- TaN (No. 187), fluorine in an interstitial position, ground-state configuration, F adjacent to 3 Ta and 6 N: r2SCAN minimum F-Ta distance 1.91 Å, minimum F-N distance 2.32 Å, distance from F to the nearest ideal Ta lattice site 1.70 Å